Compound; Symmetry; Case; Functional; Remark; Result
hexagonal La2O3; P-3m1; Hf on La's site next to N on O's site, charge +1, spin 1/2, on the O site with 6 La at a mean 2.73 Å, about C1 symmetry, nucleus: N with 1 Hf at 2.32 Å, 1 O at 2.63 Å and 5 La at 2.65 to 3.28 Å, part of the defect and with the most spin; r2SCAN on HSE06 geometries; this charge is never the stable one; "quadrupolar coupling constant CQ for nitrogen-14 5.52 MHz; atomic spin population (Voronoi partitioning) 0.835 electrons"
gallium mononitride (GaN); -; complex of an arsenic-for-nitrogen substitution and an iron-for-gallium substitution (AsN–FeGa), charge +1, spin 2, about C3v symmetry, nucleus: N with 1 Fe at 1.91 Å and 3 Ga at 1.95 to 1.98 Å, 1.91 Å from the atom with the most spin, mean of 3 alike; DD-PBE0 on HSE06 geometries; "may be spin-contaminated; the sign means little, as η is near 1"; quadrupolar coupling constant CQ for nitrogen-14 0.58 MHz
monoclinic zirconium(IV) oxide; -; complex of a nitrogen-for-oxygen substitution and a niobium-for-zirconium substitution (NO–NbZr), charge +1, spin 1/2, on the O site with 3 Zr at a mean 2.09 Å, about C1 symmetry, nucleus: N with 1 Nb at 2.02 Å and 2 Zr at 2.19 to 2.25 Å, part of the defect and with the most spin; r2SCAN on HSE06 geometries; this charge is never the stable one; "quadrupolar coupling constant CQ for nitrogen-14 5.93 MHz; atomic spin population (Voronoi partitioning) 0.817 electrons"
h-boron nitride; #194; complex of a beryllium-for-boron substitution and a carbon-for-nitrogen substitution (BeB–CN), at the measured lattice, charge +1, spin 1/2, about Cs symmetry, nucleus: N with 3 B at 1.44 to 1.45 Å, 2.48 Å from the atom with the most spin, mean of 2 alike; r2SCAN on HSE06 geometries; -; "quadrupolar coupling constant CQ for nitrogen-14 -0.20 MHz; atomic spin population (Voronoi partitioning) 0.027 electrons"
wurtzite AlN; P63mc; Pt on Al's site, charge -1, spin 1, about Cs symmetry, nucleus: N with 4 Al at 1.90 to 1.91 Å, 3.05 Å from the atom with the most spin; PBEsol on HSE06 geometries; the sign means little, as η is near 1; quadrupolar coupling constant CQ for nitrogen-14 -0.14 MHz
beta-trisilicon tetranitride; -; complex of an aluminum-for-silicon substitution and a boron-for-silicon substitution (AlSi–BSi), charge -1, spin 1/2, about Cs symmetry, nucleus: N with 1 B at 1.63 Å, 1 Si at 1.78 Å and 1 Al at 1.90 Å, with the most spin; r2SCAN on HSE06 geometries; -; "quadrupolar coupling constant CQ for nitrogen-14 3.90 MHz; atomic spin population (Voronoi partitioning) 0.735 electrons"
bixbyite diindium trioxide; -; complex of a nitrogen-for-oxygen substitution and an indium vacancy (NO–VIn), charge 0, spin 1, on the In site with 6 O at a mean 2.19 Å, about C1 symmetry, nucleus: N with 1 O at 1.24 Å and 2 In at 2.50 to 2.54 Å, part of the defect and with the most spin; r2SCAN on HSE06 geometries; -; "quadrupolar coupling constant CQ for nitrogen-14 1.91 MHz; atomic spin population (Voronoi partitioning) 1.187 electrons"
cassiterite (tin(IV) oxide); -; complex of a nitrogen-for-oxygen substitution and an antimony-for-tin substitution (NO–SbSn), charge +1, spin 1/2, about Cs symmetry, nucleus: N with 1 Sb at 2.07 Å and 2 Sn at 2.14 Å, part of the defect and with the most spin; r2SCAN on HSE06 geometries; -; "quadrupolar coupling constant CQ for nitrogen-14 3.86 MHz; atomic spin population (Voronoi partitioning) 0.910 electrons"